Simulation summary

We ran GGA-PBEsol on Hf2CB (R-3m) (on the lattice of Hf2CN) and found that its density of states within about 0.2 eV of the Fermi energy is 0.377 states/eV per atom and its mean Fermi velocity ⟨v_F⟩ is 6.308 10⁵ m/s.
We ran r²SCAN on Mo2CoNiSi2 (R-3m) (+2% biaxial strain in the (0001) plane) and found that its density of states within about 0.2 eV of the Fermi energy is 0.531 states/eV per atom.
When MoGeSi (I4mm) is calculated with LDA, the density of states within about 0.2 eV of the Fermi energy is 0.136 states/eV per atom.
We ran rSCAN on a 2D slab of ordered MoSe0.5Te1.5 and found that its density of states within about 0.2 eV of the Fermi energy is 0.281 states/eV per atom.
When Zr3Mo3GaSn (R3) is calculated with r²SCAN, the density of states within about 0.2 eV of the Fermi energy is 1.033 states/eV per atom.
We ran r²SCAN on Sn2Si3C4Ge (R3m) (-0.5% biaxial strain in the (0001) plane) and found that its density of states within about 0.2 eV of the Fermi energy is 0.091 states/eV per atom.
When ZnAl2GeO6 (P-6m2) (at 3 GPa) is calculated with rev-vdW-DF2, the density of states within about 0.2 eV of the Fermi energy is 0.085 states/eV per atom.
We ran GGA-PBE on CsTiTeSe (Pmm2) and found that its density of states within about 0.2 eV of the Fermi energy is 0.645 states/eV per atom, its mean Fermi velocity ⟨v_F⟩ is 1.180 10⁵ m/s, its spin polarisation near the Fermi level is 99.04 % and its largest local magnetic moment (spin contribution) is 1.262 μ_B.
When PtNiCuAl3 (P3m1) (on the lattice of CoNiCuAl3) is calculated with TPSS, the density of states within about 0.2 eV of the Fermi energy is 0.225 states/eV per atom.
We ran r²SCAN on TiTaGe2 (R-3m) and found that its density of states within about 0.2 eV of the Fermi energy is 0.581 states/eV per atom and its mean Fermi velocity ⟨v_F⟩ is 4.208 10⁵ m/s.
When titanium monosilicide (Cmmm) is calculated with revPBE, the density of states within about 0.2 eV of the Fermi energy is 0.594 states/eV per atom and the mean Fermi velocity ⟨v_F⟩ is 4.322 10⁵ m/s.
We ran PBE+U on ZnIn2PbO6 (P-6m2) and found that its density of states within about 0.2 eV of the Fermi energy is 0.184 states/eV per atom.
We ran GGA-PBEsol on LiAg5Ge2 (Pm) (on the lattice of LiAg5Sn2) and found that its density of states within about 0.2 eV of the Fermi energy is 0.282 states/eV per atom.
We ran GGA-PBEsol on Hf4CN3 (R-3m) (+3% uniaxial strain along [0001], other dimensions held) and found that its density of states within about 0.2 eV of the Fermi energy is 0.275 states/eV per atom and its uniaxial stress σ (positive in tension) is 13.44 GPa.
We ran GGA-PBEsol on WMoSi4 (C2/m) (+0.75% biaxial strain in the (001) plane) and found that its density of states within about 0.2 eV of the Fermi energy is 0.094 states/eV per atom.
We ran rev-vdW-DF2 on Ge2SbGaTe5 (P3m1) (+1.5% biaxial strain in the (0001) plane) (remark: doubtful) and found that its density of states within about 0.2 eV of the Fermi energy is 0.260 states/eV per atom.